Na2AgNpO6 (C2/m, monoclinic) was studied in hybrid DFT (HSE06) (remark: Its Ag is formally divalent, but has no moment here. Opposed spins weren't tried, and may lie lower and have a far wider gap, so this state and its values may be false), where its calculated band gap equals 1.82 eV. Zr2Co3Ga (P63/mmc, hexagonal) was studied in r2SCAN with spin–orbit coupling, where its magnetic anisotropy constant equals -1.81 MJ/m³ and its magnetic anisotropy energy equals -0.33 meV per magnetic atom. Within DFT (r2SCAN), cubic Laves phase ytterbium dialuminide is found to have an interband ε2 (0.5 eV) of 96, an interband ε2 (0.75 eV) of 94, an interband ε2 (1 eV) of 34, an interband ε2 (1.25 eV) of 22, an interband ε2 (1.5 eV) of 21 and an interband ε2 (2 eV) of 20. Within DFT (r2SCAN), Mg7Sn (I4/mmm, tetragonal) is found to have a colour CIELAB (L*) of 93, a colour CIELAB (a*) of 0.00, a colour CIELAB (b*) of 0.00 and a colour CIELAB (C*) of 0.00. Within DFT (r2SCAN), CoIrCuSi (F-43m, cubic) is found to have a plasma frequency of 4.97 eV, a rms Fermi velocity of 6.56 ×10⁵ m/s and a resistivity times mean free path of 13.4 ×10⁻¹⁶ Ω m². TlAg2TaS4 (Ama2) was studied in r2SCAN+rVV10, where its volume equals 26.6 Å³ per atom. SrCd2Br6·8H2O (P21212) was studied in r2SCAN+rVV10, where its formation energy equals -1.21 eV per atom. Cs3Ca2US6 (C2/m, monoclinic) was studied in r2SCAN+rVV10 shifted to the HSE06 gap, where its onset of direct absorption at 1 per μm equals 3.69 eV, its calculated onset above band gap equals 0.80 eV, its onset of direct absorption at 10 per μm equals 3.87 eV, its direct absorption at 589 nm equals 0.00 per μm and its efficiency of an ideal solar cell 0.5 μm thick by direct absorption equals 1.1 %. Sc2CoCu2 (I4/mmm) was studied in DFT (r2SCAN), where its elastic constant (C11) equals 168 GPa, its elastic constant (C12) equals 81.8 GPa, its elastic constant (C13) equals 74.6 GPa, its elastic constant (C33) equals 169 GPa, its elastic constant (C44) equals 58.1 GPa and its elastic constant (C66) equals 81.1 GPa. Within DFT (r2SCAN), ZrFeAl5 (P4/mmm, tetragonal) is found to have a mean Bader basin volume (Zr) of 16.0 Å³, a mean Bader basin volume (Fe) of 29.8 Å³ and a mean Bader basin volume (Al) of 13.5 Å³. ScFe6Ga6 (Immm, orthorhombic) was studied in DFT (r2SCAN), where its reflectance (450 nm) equals 48 %, its reflectance (550 nm) equals 54 %, its reflectance (633 nm) equals 56 % and its reflectance (650 nm) equals 56 %. TiPd5Si (P4/mmm, tetragonal) was studied in DFT (r2SCAN) (remark: metallic, and in good metals electrons carry most of the heat), where its electronic thermal conductivity by Wiedemann Franz at 300 K (PBEsol) equals 29 W/(m K), its bulk over shear modulus equals 2.48, its longitudinal sound speed equals 5.50 km/s, its transverse sound speed equals 2.82 km/s, its mean sound speed equals 3.16 km/s, its Debye temperature equals 382 K and its minimum lattice thermal conductivity equals 1.0 W/(m K).